We ran r²SCAN on YSc₄N₅ (R-3m) (under uniaxial strain of -1% in the [1-100] direction) and found that its E_strain is 1.597 meV atom⁻¹ and its applied uniaxial stress (σ > 0 for tension) is -3.856 GPa.
When MgScIr4 (F-43m) (+1% uniaxial strain along [111]) is calculated with OFR2, the electronic DOS in a window of about ±0.2 eV centered on the Fermi energy is 0.875 states/eV per atom.
When ordered NaIn₀.₅Al₀.₅S₂ (I-4) (at the lattice parameters of Na₂InAlSe₄) is calculated with HSE, the computed band-gap energy is 3.39 eV.
When CsCrSe2 (R-3m) is calculated with GGA-PBEsol, the elastic tensor component C33 is 91.41 GPa, the elastic tensor component C44 is 29.79 GPa, the largest atomic spin magnetic moment is 3.007 Bohr magnetons, the magnetocrystalline anisotropy energy E_MCA (positive favors an easy axis) is 0.011 meV atom⁻¹, the magneto-crystalline anisotropy energy (MAE) per volume (positive values favour an easy axis) is 0.071 MJ/m³ and the orbital magnetic moment of the most magnetic element is 0.000 Bohr magnetons.
When W3S2Se4 (P3m1) (+1.5% uniaxial strain along [11-20]) is calculated with HLE16, the average electron effective mass is 0.53 m_e.
When RaSrSTe (P2/m) (Pm order with 67% unlike pairs) is calculated with r²SCAN, the computed band-gap energy is 2.18 eV.
We ran GGA-PBEsol on InCuFe₂S₄ (I-42m) and found that its cell volume per atom is 18.7 Å³ per atom.
When Co₂PtIr₂Al₃ (Pmm2) (at the lattice parameters of Co₂PtNi₂Al₃) is calculated with r²SCAN, the electronic DOS in a window of about ±0.2 eV centered on the Fermi energy is 0.503 states/eV per atom, the spin polarization ratio near the Fermi energy is 9.28 % and the largest atomic spin magnetic moment is 0.949 Bohr magnetons.
We ran r²SCAN on dinickel germanide (P-62m) ((0001) biaxial strain, ε = +1%) and found that its electronic DOS in a window of about ±0.2 eV centered on the Fermi energy is 0.370 states/eV per atom, its E_strain is 1.593 meV atom⁻¹ and its mean in-plane stress σ_∥ (positive = tensile) is 2.108 GPa.
We ran HSE on Cd₃SbBr₃ (Pm-3m) (-3.6% equibiaxial strain in (111), other strain components zero) and found that its computed band-gap energy is 0.00 eV.
We ran PBEsol+DMFT on RuPt₂AgRh₄ (R-3m) and found that its largest persistent d-electron local moment in the paramagnet is 1.144 Bohr magnetons and its largest instantaneous d-shell moment m_inst is 1.908 Bohr magnetons.
We ran rev-vdW-DF2 on Ta₂NbB₄ (Immm) and found that its electronic DOS in a window of about ±0.2 eV centered on the Fermi energy is 0.276 states/eV per atom.